Simulation summary

We ran r²SCAN on Ba₇CaIr₂O₁₂(112̄0) surface in No. 155 (terminated by 2 Ba, with 2 O beneath, from the bulk band edges) (remark: The ionisation energy lies outside the usual range, so it may be wrong) and found that its electron affinity χ is 1.96 eV.

We ran r²SCAN on LaYV₂O₈(110) surface in No. 119 (terminated by 2 O, with YV beneath, from the bulk band edges) and found that its electron affinity χ is 4.83 eV.

When the (01-12) surface of Ba2LaFe3O9 in P-3m1 (ending in half a plane of O over BaFeO and 2 O, from the bulk band edges) is calculated with r²SCAN, the electron affinity χ is 4.52 eV.

When the (101) surface of BaPt2S3 in P41212 (ending in half a plane of Pt over Ba, from the bulk band edges) is calculated with HSE06, the electron affinity χ is 2.25 eV.

When γ-CoV₂O₆(110) surface in No. 2 (O-terminated, with a half layer of O, O, V and V₂O₂ beneath, from the bulk band edges) is calculated with r2SCAN+U, the electron affinity χ is 6.21 eV.

We ran r²SCAN on Ba₂LaRuO₆(001) surface in No. 12 (terminated by a half layer of La, with O beneath, from the bulk band edges) and found that its electron affinity χ is 1.34 eV.

We ran r²SCAN on Zr₂Pt₂GaBi(001) surface in No. 122 (terminated by a half layer of Pt, with Zr₂GaBi beneath, from the bulk band edges) and found that its electron affinity χ is 3.53 eV.

We ran r²SCAN on Cu₂MnSiSe₄(010) surface in No. 31 (terminated by 2 Se, with 2 Cu beneath, from the bulk band edges) and found that its electron affinity χ is 3.78 eV.

When half-Heusler TiCoAs(100) surface (terminated by a half layer of Co, with TiAs beneath, from the bulk band edges) is calculated with HSE06, the electron affinity χ is 2.66 eV.

We ran r²SCAN on Sr₂YSbO₆(011̄2) surface in No. 148 (terminated by 2 O, with YSb beneath, from the bulk band edges) and found that its electron affinity χ is 0.92 eV.

When NaCuZr₂F₁₁(010) surface in No. 2 (CuF₂-terminated, with F beneath, from the bulk band edges) is calculated with HSE06, the electron affinity χ is 5.11 eV.

We ran HSE06 on Ca₂ZrTiGe₂O₁₀(110) surface in No. 2 (O-terminated, with O, O, O and Ca₂ZrTiGe₂O₂ beneath, from the bulk band edges) and found that its electron affinity χ is 3.21 eV.

When Ag₄Bi₂O₅(001) surface in No. 52 (Bi₂O₂-terminated, with Ag (out of AgO), O (out of AgO) and 2 O beneath, from the bulk band edges) is calculated with HSE06, the electron affinity χ is 2.25 eV.

We ran HSE06 on Cs₃AlGe₂O₇(110) surface in No. 15 (terminated by a half layer of Cs₄O₂, with Ge beneath, from the bulk band edges) and found that its electron affinity χ is -0.02 eV.

We ran r2SCAN+rVV10 on ordered Cd₀.₅Zn₀.₅Se(101̄2) surface in No. 156 (terminated by a half layer of Zn, with CdSe beneath, from the bulk band edges) and found that its electron affinity χ is 4.53 eV.

When Bi₃SbSe₃(101̄) surface in No. 11 (Bi-terminated, with Sb beneath, from the bulk band edges) is calculated with r2SCAN+rVV10, the electron affinity χ is 4.36 eV.

We ran r²SCAN on SrZnPF(101) surface in No. 129 (P-terminated, with ZnF beneath, from the bulk band edges) and found that its electron affinity χ is 3.41 eV.

When BaCuTeF(100) surface in No. 129 (BaCuTeF-terminated, with BaCuTeF beneath, from the bulk band edges) is calculated with HSE06, the electron affinity χ is 1.87 eV.

When (NH₄)₂VOF₄(100) surface in No. 33 (terminated by a half layer of H, with NH₂ (out of NH₂V), O, 2 F (out of HF₂), H (out of HF₂), V (out of NH₂V), H, H, a half layer of H and H beneath, from the bulk band edges) is calculated with HSE06, the electron affinity χ is 2.29 eV.

We ran HSE06 on InTe(0001) surface in No. 160 (Te-terminated, with In beneath, from the bulk band edges) and found that its electron affinity χ is 3.94 eV.

When BiOS(112) surface in No. 139 (Bi-terminated, with S beneath, from the bulk band edges) is calculated with HSE06, the electron affinity χ is 3.72 eV.

When LaB₂O₄Cl(001) surface in No. 2 (Cl-terminated, with La beneath, from the bulk band edges) is calculated with r²SCAN, the electron affinity χ is 3.35 eV.

When K₂PtTe₂(001) surface in No. 71 (K-terminated, with PtTe₂ beneath, from the bulk band edges) is calculated with HSE06, the electron affinity χ is 1.21 eV.

When Sr₃B₂S₆(110) surface in No. 15 (Sr-terminated, with S beneath, from the bulk band edges) is calculated with r²SCAN, the electron affinity χ is 1.89 eV.

When Ti₃Ni₄Sb₄(001) surface in No. 121 (terminated by 2 Ni, with Sb beneath, from the bulk band edges) is calculated with HSE06, the electron affinity χ is 3.62 eV.

When LiGaSi₂O₆(110) surface in No. 15 (O-terminated, with GaO beneath, from the bulk band edges) is calculated with r²SCAN, the electron affinity χ is 3.11 eV.

We ran r²SCAN on ZnAl₂O₄ spinel(111) surface in No. 227 (terminated by a half layer of Al, with Zn beneath, from the bulk band edges) and found that its electron affinity χ is 0.03 eV.

When BaMoOF₄(001) surface in No. 57 (terminated by a half layer of O, with F beneath, from the bulk band edges) is calculated with HSE06, the electron affinity χ is 4.29 eV.

When Mg₇NiO₈(001) surface in No. 123 (Mg₂O₂-terminated, with Mg₂O₂ and MgNiO₂ beneath, from the bulk band edges) is calculated with HSE06, the electron affinity χ is 0.35 eV.

When the (20-1) surface of Ag2Ga2TeSe3 in C2 (ending in Ag over Se, from the bulk band edges) is calculated with r2SCAN+rVV10, the electron affinity χ is 4.55 eV.

When Li₄PbO₄(110) surface in No. 63 (Li-terminated, with 2 Li beneath, from the bulk band edges) is calculated with HSE06, the electron affinity χ is 3.08 eV.

When the (001) surface of sillimanite (Al2SiO5) in Pnma (ending in AlSiO2 over 2 O, from the bulk band edges) is calculated with HSE06, the electron affinity χ is 2.64 eV.